First-principles data

At the PET-OMat-S (machine-learned potential) level, LuAg2Al intermetallic (Fm-3m) shows a volume of 19.1 Å³ per atom.

Experimentally, Ru2Ge3 (tetragonal (high-temperature), P-4c2) at ambient pressure has a band gap of 0.34 eV (high-temperature phase, from resistivity, resistivity vs temperature). At the MN12-SX level, tetragonal Ru2Ge3 (pressurized to 12 GPa) shows a calculated band-gap energy of 1.28 eV.